oxidative addition IrH(PF₃)₃(g) + H₂O(g) → IrH₂(OH)(PF₃)₃(g) by ωB97X-D3(BJ) => Hirshfeld charge q_Ir in reactant 1 -0.23 e, second reactant's reacting O–H bond length 0.96 Å, Mayer bond index for the O-H bond that reacts in the second reactant 1.00, Hirshfeld partial charge on the O atom of the second reactant -0.33 e